DFT results

Compound  Symmetry  Case  Theory  Remark  Result
Mg5S4Te  I-4m2  biaxial ε_∥ = +2%, (001) plane  MACE-MPA-0 (machine-learned potential)  -  atomic volume 25.6 Å^3/atom
BaBi2Al2O7  R32  -  PBEsol  doubtful  harmonic mean of the directional hole effective masses 1.640 m0
HfZn  Pm-3m  -  HSE06  -  density of electronic states g(E) within roughly 0.4 eV on either side of the Fermi level 0.307 states/eV per atom; highest zone-center phonon frequency of the computed cell 216.0 cm⁻¹
Cd2SSe  R3m  biaxial ε_∥ = -3%, (0001) plane  r2SCAN  -  atomic volume 26.2 Å^3/atom